{"compound": "orthorhombic Ta₃Nb₂W intermetallic", "space_group": "Cmmm", "method": "DFT (r2SCAN)", "density of states within about 0.2 eV of the Fermi level [states/eV per atom]": 1.138}
{"compound": "rhombohedral Au₂SnSb (gold tin antimonide)", "space_group": "R-3m", "system": "+1.5% equibiaxial strain in (11-20), other strain components zero", "method": "r²SCAN+rVV10", "density of states within about 0.2 eV of the Fermi level [states/eV per atom]": 0.455, "mean Fermi velocity [10⁵ m/s]": 10.21, "energy relative to the unstrained cell [meV/atom]": 5.971, "mean in-plane stress, positive in tension [GPa]": 2.681}
{"compound": "hexagonal Ta₃W₂N₅ (tantalum tungsten nitride)", "space_group": "P-6m2", "system": "at the lattice parameters of Ta₃Nb₂N₅", "method": "DFT (LDA)", "density of states within about 0.2 eV of the Fermi level [states/eV per atom]": 0.374}
{"compound": "rhombohedral Hf₂WSn₃ intermetallic", "space_group": "R-3m", "method": "DFT (LDA)", "density of states within about 0.2 eV of the Fermi level [states/eV per atom]": 0.970}
{"compound": "tetragonal ZrTi₂CuO (zirconium titanium copper oxide)", "space_group": "I4/mcm", "method": "HISS", "density of states within about 0.2 eV of the Fermi level [states/eV per atom]": 0.500}
{"compound": "B19 MoRh", "system": "-1.2% uniaxial strain parallel to [010]", "method": "hybrid DFT (HSE06)", "density of states within about 0.2 eV of the Fermi level [states/eV per atom]": 0.605, "mean Fermi velocity [10⁵ m/s]": 6.402, "energy relative to the unstrained cell [meV/atom]": 3.520, "uniaxial stress, positive in tension [GPa]": -6.363}
{"compound": "hexagonal SrAg₅ intermetallic", "space_group": "P6/mmm", "system": "at the lattice parameters of SrMg₅", "method": "DFT-PBEsol", "density of states within about 0.2 eV of the Fermi level [states/eV per atom]": 0.408}
{"compound": "tetragonal KNi₂Se₂ (potassium nickel selenide)", "space_group": "I4/mmm", "system": "at 12 GPa", "method": "rev-vdW-DF2", "density of states within about 0.2 eV of the Fermi level [states/eV per atom]": 0.951}
{"compound": "trigonal ordered Sr₀.₅Ca₀.₅AuGa", "space_group": "P-3m1", "system": "+1.5% uniaxial strain parallel to [1-100]", "method": "LAK", "density of states within about 0.2 eV of the Fermi level [states/eV per atom]": 0.472}
{"compound": "Pt5ZnAl2", "space_group": "Cmmm", "method": "DFT (r2SCAN)", "density of states within about 0.2 eV of the Fermi level [states/eV per atom]": 0.159}
{"compound": "tetragonal SrNiSi (strontium nickel silicide)", "space_group": "P4/nmm", "method": "DFT (r2SCAN)", "density of states within about 0.2 eV of the Fermi level [states/eV per atom]": 0.581}
{"compound": "tetragonal WCu₄Al₃ intermetallic", "space_group": "P4/mmm", "method": "HSE12+SOC", "remark": "doubtful: it relaxed to a cell whose proportions differ from the given one's by over 8%", "density of states within about 0.2 eV of the Fermi level [states/eV per atom]": 0.116}
{"compound": "Al4In3Ga", "space_group": "P4/mmm", "method": "hybrid DFT (HSE06)", "density of states within about 0.2 eV of the Fermi level [states/eV per atom]": 0.415}
{"compound": "rhombohedral PtNiGe₂Si₂", "space_group": "R-3m", "system": "-1.2% uniaxial strain parallel to [0001]", "method": "optPBE-vdW", "density of states within about 0.2 eV of the Fermi level [states/eV per atom]": 0.335}
{"compound": "inverse Heusler Fe2CoSi", "space_group": "F-43m", "system": "+1.5% biaxial strain in the (001) plane, other dimensions held", "method": "DFT (r2SCAN)", "density of states within about 0.2 eV of the Fermi level [states/eV per atom]": 0.581, "mean Fermi velocity [10⁵ m/s]": 3.866, "spin polarisation near the Fermi level [%]": -25.28, "largest spin moment on one atom [μB]": 2.847, "energy relative to the unstrained cell [meV/atom]": 5.860, "mean in-plane stress, positive in tension [GPa]": 5.775}
{"compound": "IrB", "space_group": "P63/mmc", "method": "DFT (LDA)", "density of states within about 0.2 eV of the Fermi level [states/eV per atom]": 0.140}